[r2SCAN] amorphous InGaZnO4 (cooled at 3 K/ps), In atom (neighbours O at 2.04, 2.09, 2.11, 2.18 and 2.27 Å; nearest metal Ga at 2.84 Å), defect-free, quenched sample 1 (remark: not checked against measurements; a learned potential made the glass): initial-state In 1s binding energy relative to the average for indium in the defect-free film = 0.19 eV